Simulation summary

ZrPtAu [P4̄m2]
functional: r²SCAN
formation energy: -1.0 eV per atom

K₇AgV₈Te₈O₄₈ [P3̄]
functional: r²SCAN
density: 4.07 g/cm³
energy above competing phases: 55 meV/atom
cohesive energy: 4.54 eV/atom

Zr2In2Si3Te [P21/m]
functional: r²SCAN+rVV10
formation energy: -0.6 eV per atom

BeSb₂ [C2/c]
functional: r²SCAN+rVV10
magnetic moment: 0.0 μB per atom

SrGeTe₂ [R3̄m]
functional: r²SCAN
density: 5.32 g/cm³
energy above competing phases: 133 meV/atom
cohesive energy: 3.47 eV/atom

Rh₄Hf₃Te₄(100) surface [P4̄3m]
functional: r²SCAN
surface energy: 1.3 J/m²

Na₃As (sodium arsenide) [Fm3̄m], (210) surface plane
functional: r²SCAN+rVV10
surface energy: 0.5 J/m²

Mn₂(TeO₃)₃ [P2₁2₁2₁]
functional: r²SCAN
magnetic moment: 0.6 μB per atom